First-principles data

Within DD-r²SCAN, B on Si's site next to P on Si's site in alpha-quartz SiO2 (P3221) (net spin 1 μB at charge -1 and 0 μB at charge -2, in a metastable form at charge -1) (remark: one charge is never the lowest (negative U); the pair isn't bound at some charges; such values missed their lab check) is found to have a vertical absorption energy for exciting an electron from the defect at charge -2 to the conduction band of 6.11 eV and a photon energy of vertical emission on hole capture at charge -2, if radiative of 4.47 eV. F on O's site in hexagonal La2O3 (P-3m1) (on the O site with 6 La neighbours at a mean 2.73 Å, net spin 0 μB at charge +1 and 1 μB at charge 0) was studied in HISS (remark: such values missed their lab check), where its vertical absorption energy for exciting an electron from the defect at charge 0 to the conduction band equals 1.30 eV. Ba on Zr's site in monoclinic ZrO2 (P21/c) (net spin 2 μB at charge +2 and 1 μB at charge +1) was studied in DD-r²SCAN (remark: the same atoms are lower as another defect; the host also self-traps holes; such values missed their lab check), where its E_abs for hole photoemission to the valence band from q = +2 (vertical) equals 2.45 eV. A W substitutional on Al (W_Al) in α-Al2O3 (net spin 1 μB at charge -2 and 0 μB at charge -3) was studied in HSE (remark: one charge is never the lowest (negative U); a lower state was found; such energies were too low in their lab check), where its vertical absorption energy for exciting an electron from the defect at charge -3 to the conduction band equals 2.34 eV and its photon energy of vertical emission on hole capture at charge -3, if radiative equals 5.77 eV. Within HISS, a Pt substitutional on Mg (Pt_Mg) in MgO (No. 225) (net spin 1 μB at charge -1 and 0 μB at charge -2) (remark: such values missed their lab check) is found to have a vertical absorption energy for exciting an electron from the defect at charge -2 to the conduction band of 4.03 eV and a photon energy of vertical emission on hole capture at charge -2, if radiative of 3.78 eV. A Zn substitutional on Ti (Zn_Ti) in rutile O2Ti (net spin 1 μB at charge -1 and 0 μB at charge -2) was studied in HISS (remark: one charge is never the lowest (negative U); depends on the cell's size; the host also self-traps holes; such values missed their lab check), where its E_abs for hole photoemission to the valence band from q = -1 (vertical) equals 2.55 eV. A S–F defect pair (S_Ge–F_i) in diamond-cubic Ge (No. 227) (net spin 1 μB at charge 0 and 0 μB at charge -1) was studied in HISS (remark: one charge is never the lowest (negative U); it has rearranged away from the named sites; such values missed their lab check), where its vertical absorption energy for exciting an electron from the defect at charge -1 to the conduction band equals 0.71 eV and its photon energy of vertical emission on hole capture at charge -1, if radiative equals 0.35 eV. Within r²SCAN, interstitial H next to interstitial O in beta-Ga2O3 (C2/m) (net spin 1 μB at charge +2 and 0 μB at charge +1) (remark: the pair isn't bound at some charges; the host also self-traps holes; such energies were too low in their lab check) is found to have an E_abs for hole photoemission to the valence band from q = +2 (vertical) of 1.60 eV.